First-principles data

Compound, Case, Functional, Remark, Fermi-referenced Cu 2p3/2 XPS binding energy calibrated to a single measured peak [eV], Cu 2p3/2 BE shift from the substrate signal [eV]
bare Cu(100) slab, "surface Cu atom (bonded to 8 Cu, and to 2 C of the adsorbate; 0.1 Å above the adsorbate-free surface's top heavy atom; one of 2 alike) beside intact adsorbed pyridine, adsorbed at a surface density of 0.99 × 10¹⁴ per cm²", RPBE ΔSCF on r2SCAN+rVV10 geometries, "its lab check passed, but had no case like this", 932.83, 0.02